Computed values

At the PET-OMat-S (machine-learned potential) level, PtNi7 intermetallic (Cmmm) shows a bulk modulus K of 207 GPa.

According to MACE-MPA-0 (machine-learned potential), the hafnium iridium nickel germanide HfIr2NiGe2 (P-4m2) (remark: without LO-TO splitting) has a highest Γ-point phonon frequency of 182 cm⁻¹.

According to DFT-HSE06, Ca2Sr2SiGe (P-4m2) (at 1.5 GPa) has a calculated band-gap energy of 0.8 eV.

According to DFT-HSE06, MgCaSTe (Amm2) has a calculated band-gap energy of 2.0 eV.

According to DFT-PBEsol, InB3N3P (Amm2) (at 6 gigapascals) has a first-shell In bond distance (max.) of 2.184 angstrom and a dilatation ΔV/V of -12.87 %.

At the DFT-r2SCAN level, Co4SSe2Te (C222) shows a ρ of 6.726 g/cm3, an average nearest-neighbor distance of 2.183 angstrom, an a of 5.534 angstrom, a lattice constant b of 14.52 angstrom, a c-axis lattice parameter of 10.20 angstrom and an average nearest-neighbor distance at the 4-coordinate Co site of 2.276 angstrom.

At the MS1 level, the ruthenium iridium oxide RuIrO4 (Pmn21) (biaxial ε∥ = +1.2%, (001) plane) shows a volume of 11 Å^3/atom.

According to GAM, W3Cu2Al4 intermetallic (C2/m) (at the lattice parameters of Ti3Cu2Al4) has a DOS near EF (about ±0.2 eV) of 0.787 states/eV per atom.